Calculated properties

Ba3 S6 Sn1 Sr2 in C2 / PBEsol / formation enthalpy: -1.86 eV atom⁻¹
As1 Ba1 Cu1 O1 Sr1 in Pm / PBEsol / formation enthalpy: -1.45 eV atom⁻¹
Hf1 S2 Se1 Sn1 Te1 in P1 / rev-vdW-DF2 / formation enthalpy: -0.83 eV atom⁻¹
Ge2 Hf1 O7 Sn1 in C2 / r2SCAN+D3(BJ) / formation enthalpy: -2.24 eV atom⁻¹